At the DFT (PBEsol) level, a tin-for-bismuth substitution in β-KP₂BiSe₆ (1 in 4) (remark: doubtful: the moment doesn't fit the electron count, so bands are partly filled on this k-mesh) shows a cell spin magnetic moment of 0.867 Bohr magnetons and a largest atomic spin magnetic moment of 0.104 Bohr magnetons.
According to HSE03, the Cl2 Cs2 F4 Rh1 (100) surface (I4/mmm, #139) (10.4 Å film) has a total magnetic moment per atom of 0.11 μB/atom.